Computed values

LAK on r2SCAN geometries run on low-density a-InGaZnO₄ model with ρ = 4.75 g·cm⁻³, O atom (neighbours Ga at 1.87 Å (which has 4 O), In at 2.11 Å (4 O), In at 2.13 Å (5 O); 3.18 Å from the defect) at an O vacancy (charge +1; the missing O was bonded to 3 In and 1 Ga; nearest metals In at 2.0 Å, In at 2.3 Å, In at 2.5 Å, Ga at 2.7 Å and Zn at 3.5 Å) (remark: a learned potential made the glass; this form is never the stable one in HSE06) finished: net s spin on the atom (in its PAW sphere) = 0.004 electrons, net p spin on the atom (in its PAW sphere) = 0.063 electrons